Calculated properties

crystal, symmetry, system, method, remark, result
SrSnO3, Imma, +0.75% shear strain between [010] and [100], vdW-DF-cx, -, energy relative to the unstrained cell 0.081 meV/atom; shear stress 0.240 GPa
orthorhombic MgZr3Pt2PdAl2, Amm2, -, DFT (PBEsol), without LO-TO splitting, highest zone-center phonon frequency 322 cm⁻¹
trigonal Ta4NbWC3, P3m1, -, HSE06 hybrid DFT, -, calculated band gap 0.0 eV
tetragonal Pb2TaO4, I4/mmm, at 2 GPa, HSE12, without LO-TO splitting, highest zone-center phonon frequency 586 cm⁻¹